- MgNbOsAl (F-43m), at 300 K: r²SCAN third-order anharmonic force in classically sampled thermal configurations as a percent of the harmonic force 10, 4ph percentage of the scattering rate of heat-carrying modes 3, wave-like tunneling share of κL in percent 2
- Lu7YO12 (No. 24), at 600 K: r²SCAN third-order anharmonic force in classically sampled thermal configurations as a percent of the harmonic force 20, 4ph percentage of the scattering rate of heat-carrying modes 5, wave-like tunneling share of κL in percent 14
- Y2Ru2O7 (Fd-3m), at 300 K: r²SCAN third-order anharmonic force in classically sampled thermal configurations as a percent of the harmonic force 14, 4ph percentage of the scattering rate of heat-carrying modes 5, wave-like tunneling share of κL in percent 7
- La3SbO4Cl4 (No. 25), at 300 K: r²SCAN third-order anharmonic force in classically sampled thermal configurations as a percent of the harmonic force 15, 4ph percentage of the scattering rate of heat-carrying modes 11, wave-like tunneling share of κL in percent 14
- FeSO3 (No. 148), at 300 K: r²SCAN+U third-order anharmonic force in classically sampled thermal configurations as a percent of the harmonic force 15, 4ph percentage of the scattering rate of heat-carrying modes 7, wave-like tunneling share of κL in percent 22
- Mg4SnGe (R-3m), at 300 K: r²SCAN third-order anharmonic force in classically sampled thermal configurations as a percent of the harmonic force 21, 4ph percentage of the scattering rate of heat-carrying modes 5, wave-like tunneling share of κL in percent 4
- ordered Sr0.5Ca0.5Se (No. 166), at 600 K: r²SCAN+rVV10 third-order anharmonic force in classically sampled thermal configurations as a percent of the harmonic force 26, 4ph percentage of the scattering rate of heat-carrying modes 21, wave-like tunneling share of κL in percent 3
- MgRu2O6 (No. 150), at 600 K: r²SCAN third-order anharmonic force in classically sampled thermal configurations as a percent of the harmonic force 21, 4ph percentage of the scattering rate of heat-carrying modes 3, wave-like tunneling share of κL in percent 13
- AuSbO4 (Cc), at 300 K: r²SCAN third-order anharmonic force in classically sampled thermal configurations as a percent of the harmonic force 14, 4ph percentage of the scattering rate of heat-carrying modes 17, wave-like tunneling share of κL in percent 2
- ZrCl3 (No. 12), at 300 K: r²SCAN+rVV10 third-order anharmonic force in classically sampled thermal configurations as a percent of the harmonic force 19, 4ph percentage of the scattering rate of heat-carrying modes 14, wave-like tunneling share of κL in percent 5
- YMnTe3 (No. 11), at 300 K: r²SCAN+rVV10 third-order anharmonic force in classically sampled thermal configurations as a percent of the harmonic force 22, 4ph percentage of the scattering rate of heat-carrying modes 6, wave-like tunneling share of κL in percent 9
- Na8HfSb4 (No. 227), at 300 K: r²SCAN+rVV10 third-order anharmonic force in classically sampled thermal configurations as a percent of the harmonic force 23, 4ph percentage of the scattering rate of heat-carrying modes 8, wave-like tunneling share of κL in percent 18
- Al2CS (No. 115), at 600 K: r²SCAN third-order anharmonic force in classically sampled thermal configurations as a percent of the harmonic force 21, 4ph percentage of the scattering rate of heat-carrying modes 10, wave-like tunneling share of κL in percent 0.00
- fluorite-type PtSn2 (Fm-3m), at 600 K: r²SCAN third-order anharmonic force in classically sampled thermal configurations as a percent of the harmonic force 30, 4ph percentage of the scattering rate of heat-carrying modes 15, wave-like tunneling share of κL in percent 7
- AlCrSe3 (No. 62), at 300 K: r²SCAN third-order anharmonic force in classically sampled thermal configurations as a percent of the harmonic force 16, 4ph percentage of the scattering rate of heat-carrying modes 5, wave-like tunneling share of κL in percent 1
- ScPSe4 (No. 12), at 300 K: r²SCAN+rVV10 third-order anharmonic force in classically sampled thermal configurations as a percent of the harmonic force 18, 4ph percentage of the scattering rate of heat-carrying modes 12, wave-like tunneling share of κL in percent 6